| formula | system | functional | remark | top of the proposed energy profile, referenced to the individually adsorbed reactants [eV] |
|---|---|---|---|---|
| acac(ads) + HCOOH(ads) → Hacac(ads) + HCOO(ads) on Cu(111) | Hacac: acetylacetone (enol), acac: acetylacetonate | rev-vdW-DF2 | this method missed its lab check; no saddle, as the path falls straight to the products | 0.01 |